First-principles data

Crystal  System  Functional  Remark  Binding energy per atom against free atoms (positive if bound) [eV]
supported Ta_2 cluster on a single layer of MoTe2  minimum-energy configuration found, non-reacted with the surface  HSE06+D3(BJ)//r2SCAN+rVV10  the same calculation in r2SCAN+rVV10 missed its lab check  3.64